PBEsol predicts that As1 Co1 Ni1 (P6̄2m, No. 189) has a formation energy of -0.2 eV per atom. PBEsol gives Ca4Mg2Sb3As (Cm) (on the lattice of Sr4Mg2Sb3As) a lowest optical phonon at the zone centre (negative if imaginary) of 58.97 cm⁻¹.